DFT results

| crystal | symmetry | case | functional | volume [Å³/atom] |
|---|---|---|---|---|
| TiCrNiAl | F-43m, no. 216 | under uniaxial strain of -2.4% in the [001] direction | HSE | 13.9 |